Crystal, Symmetry, Theory, Formation energy from the elements [eV atom⁻¹]
AgY2Mg, "P4/mmm, tetragonal", LAK, -0.18
NbTiGe, "Pmmn, orthorhombic", PET-OMAD-S (machine-learned potential), -0.55